rhombohedral Na2PbMnCl6 in R3, neutral Mn on the Cl site (site 2 of 2), 30-atom cell
functional: HSE06
average outward breathing displacement of the defect's nearest neighbours: -0.157 angstrom
maximum atomic displacement in the host lattice: 0.925 angstrom

orthorhombic BaCaAu10 in Pmmm, neutral Ca on the Au site (site 4 of 5), 24-atom cell
functional: r²SCAN
average outward breathing displacement of the defect's nearest neighbours: 0.018 angstrom
maximum atomic displacement in the host lattice: 0.317 angstrom

monoclinic Pb3Sn2Se4Te in Cm, neutral Pb on the Sn site (next to 6 Se), 30-atom cell
functional: r²SCAN
average outward breathing displacement of the defect's nearest neighbours: 0.041 angstrom
maximum atomic displacement in the host lattice: 0.100 angstrom

monoclinic ZrVO4 in C2/m, neutral Zr-site vacancy, 36-atom cell
functional: HSE06
average outward breathing displacement of the defect's nearest neighbours: 0.183 angstrom
maximum atomic displacement in the host lattice: 0.511 angstrom

Cd3ZnSSe3 in Amm2, neutral Se vacancy (next to 3 Cd and 1 Zn), 32-atom cell
functional: r²SCAN
average outward breathing displacement of the defect's nearest neighbours: -0.293 angstrom
maximum atomic displacement in the host lattice: 0.717 angstrom

monoclinic MoOCl3 in C2, neutral O-site vacancy, 30-atom cell
functional: r²SCAN+rVV10
average outward breathing displacement of the defect's nearest neighbours: 0.576 angstrom
maximum atomic displacement in the host lattice: 0.584 angstrom

cubic CaRhCu4 in F-43m, neutral Ca-site vacancy, 24-atom cell
functional: r²SCAN
average outward breathing displacement of the defect's nearest neighbours: -0.076 angstrom
maximum atomic displacement in the host lattice: 0.090 angstrom

hexagonal Sc2Zn3Al in P63/mmc, neutral Al on the Sc site, 36-atom cell
functional: r²SCAN
average outward breathing displacement of the defect's nearest neighbours: 0.000 angstrom
maximum atomic displacement in the host lattice: 0.107 angstrom